Calculated properties

rev-vdW-DF2//r2SCAN+rVV10 gives the reaction Ru(tmm)(CO)3 → Ru(tmm)(CO)2* + CO (Ru(tmm)(CO)3 = tricarbonyl(trimethylenemethane)ruthenium) at a full inhibitor layer of bis(dimethylamino)dimethylsilane (bound by SiMe2(NMe2)2 + H* → SiC4H12N* + C2H7N; 1.7 per nm²), less one molecule per cell, on amorphous HfO<sub>2</sub> film surface with an areal OH density of 6.7/nm² (1.19 nm² supercell) (remark: not checked against measurements; a spectator ligand has slipped on or left its metal; one patch of a glass that a learned potential made) a transition-state level, with the zero of energy at the separated reactants of 1.07 eV, a transition-state energy relative to the adsorbed state of 1.82 eV and a TS energy on the inhibited surface relative to that on the uninhibited surface, each at its best site of 0.18 eV.
PBEsol gives Ca-Si co-doped wurtzite AlN with 8.33% Ca and 8.33% Si on the cation sites ((0001) monodomain film, in-plane biaxial strain +2%, a single quasi-random Al<sub>40</sub>Ca<sub>4</sub>Si<sub>4</sub>N<sub>48</sub> configuration) (remark: not checked against measurements) a stress-form piezoelectric constant (e33) of 2.01 C m⁻², a stress-form piezoelectric constant (e31) of -0.48 C m⁻², a stress-form piezoelectric constant (e15) of -0.25 C m⁻² and an effective e<sub>31</sub> of a clamped film of -1.31 C m⁻².
r2SCAN + transition-state theory with a kT/h prefactor predicts that near-interfacial V_O in an amorphous HfO<sub>2</sub>/InGaZnO<sub>4</sub> bilayer, both layers amorphous (0.0 Å into the amorphous HfO2 from interface 1, total charge +2, reaction: H in the O vacancy + H on a nearby anion → the vacancy + H2) (remark: one path at one site in one model; may include a change elsewhere in the stack; the products have a lower arrangement; not checked against measurements) has a log10 k<sub>r</sub> (s⁻¹, ZPE-corrected, T = 125 °C) of 5.1 and a log10 k<sub>r</sub> (s⁻¹, ZPE-corrected, T = 400 °C) of 8.5.
r2SCAN molecular dynamics gives one impact of a neutral 6.8 eV Xe atom on clean Pt(111) surface (θ<sub>i</sub> = 45° from the normal, impact parameters b<sub>1</sub> = 0.97 Å and b<sub>2</sub> = 1.34 Å (both top-layer Pt), T<sub>s</sub> = 0 K, depth = 0 at the topmost host atom, negative above) (remark: one trajectory, not a mean) a projectile depth after 1.3 fs of -4.27 Å, a projectile depth after 24 fs of -3.76 Å, a projectile depth after 44.4 fs of -3.30 Å, a projectile depth after 64.8 fs of -2.83 Å, a projectile depth after 85.7 fs of -2.38 Å and a projectile depth after 108.2 fs of -1.99 Å.
rev-vdW-DF2 predicts that a single Mo-for-Ni substitution 1.6 Å under the mixed Ni–Si termination of NiSi(010) (cell edges b₀ < a₀ < c₀) (remark: this method missed its lab check on pure metals) has a Mo_Ni defect formation energy (μ_Mo from solid Mo, μ_Ni from ferromagnetic bulk Ni) of 1.17 eV and an impurity segregation energy, E(this site) − E(same site type 5.0 Å deep) of -0.53 eV.
rev-vdW-DF2 gives Ti at the P site of monolayer black phosphorus (free-standing) a stable charge state at midgap Fermi level of 0.00 e.
HSE06 on r2SCAN geometries gives an O atom (bonded to 2 In and 2 Zn; 3.32 Å from the defect) at an O vacancy holding one H (charge +1; as H on metal; the missing O was bonded to 3 In and 1 Ga; nearest metals In at 2.0 Å, In at 2.2 Å, In at 2.3 Å, Ga at 2.8 Å and Zn at 3.2 Å) in amorphous oxide with a metal composition of In:Ga:Zn = 3:1:2 (remark: such values missed their lab check; a learned potential made the glass; the sign means little, as η is near 1) a ¹⁷O C_Q of 2.74 MHz.
rev-vdW-DF2 predicts that a bilayer of MoSSe (Se-Mo-S from the bottom) on MoSe2 sliding from AbA BcB to AbA CaC stacking (sites lettered from the bottom, anions in capitals, strained to a common lattice) (remark: not checked against measurements) has a lattice constant of 3.259 Å, a change in the electrostatic potential step (top vacuum minus bottom vacuum) of 94.7 mV and a switchable P_2D (half the absolute change in vertical dipole per area) of 0.419 pC/m.
r2SCAN on r2SCAN+rVV10 geometries gives the adsorbed product of the step MoO2Cl2 → MoOCl2* + O* on clean Al(111) surface (adsorbate coverage of 0.91 per nm²) (remark: the product may have lower forms) a work function of the adsorbate-covered surface of 4.66 eV.
PBE0-D3(BJ) on r2SCAN+rVV10 geometries gives the reaction Ge-O + H2O → Ge-OH + H-O of one molecule with one Ge-O bond in non-crystalline GeO<sub>2</sub> (one representative site, d(Ge–O) = 1.75 Å, ∠Ge–O–Ge = 132°, attacked Ge bound to 4 O, leaving O to 2 Ge) (remark: a learned potential made the glass; the attacked bond doesn't fully break) a calculated zone-center band gap of the transition-state supercell of 5.69 eV and a calculated E<sub>g</sub> (supercell, Γ, product state) of 5.53 eV.
r2SCAN-D4//PBE0-D3(BJ) gives the gas-phase reaction TiCl3(Me-amd) → TiCl3 + Me-amd (Me-amd: N,N'-dimethylacetamidinato) (remark: not checked against measurements) a BDE at 298 K of 348.9 kJ mol⁻¹.
detailed balance with unit sticking on RPBE//rev-vdW-DF2 predicts that Br atom adsorbed on the Si-terminated TaSi<sub>2</sub>(10-12) surface (remark: the same calculation in rev-vdW-DF2 missed its lab check on binding energies) has a log10 of the desorption rate constant in s⁻¹ at 200 °C of -13.3, a log10 of the desorption rate constant in s⁻¹ at 300 °C of -8.5 and a log10 of the desorption rate constant in s⁻¹ at 400 °C of -5.2.
PBE0-D4//rev-vdW-DF2 gives solid In(py)Br3 (8-formula-unit primitive cell of the Pbca molecular solid) (remark: the same calculation in rev-vdW-DF2 missed its lab check on differences between like compounds; the crystal's structure is less sure, from a coarse mesh) a vibrationless sublimation energy Δ<sub>sub</sub>E at 0 K of 121.3 kJ mol⁻¹, a sublimation enthalpy ΔH<sub>sub</sub> at 298 K of 115.9 kJ mol⁻¹ and a van der Waals (D4) contribution to the static-lattice sublimation energy of 98.5 kJ mol⁻¹.
rev-vdW-DF2 predicts that As in place of one Si atom 2.5 Å below the Si-terminated tetragonal WSi2(112) surface has a vertical offset of As above the highest atoms of the clean substrate of -2.48 Å, an As off-centering distance of 0.04 Å, a distance from the arsenic atom to its nearest tungsten neighbor of 2.60 Å, a distance from the arsenic atom to its nearest silicon neighbor of 2.65 Å, an As Bader charge of -0.43 e and a maximum displacement of the host atoms of 0.22 Å.
TASK on r2SCAN+rVV10 geometries predicts that tetragonal (P4mm) KNbO<sub>3</sub>(001) sandwiched between short-circuited Rh(001) electrodes (17 cation planes thick, ending in KO, fcc Rh strained to fit the film, abrupt single-domain model) (remark: not checked against measurements; a band edge is near the Fermi level in r2SCAN+rVV10, so carriers may spill into the film) has an out-of-plane E-field in the film (negative if depolarizing) of -2.2 MV/cm.
RPBE//rev-vdW-DF2 gives the reaction CFCCHC(CF2)O* → CF2CCHCCF* + O* on Al-terminated θ-CuAl2(001) a forward activation barrier from the adsorbed reactant of 1.11 eV.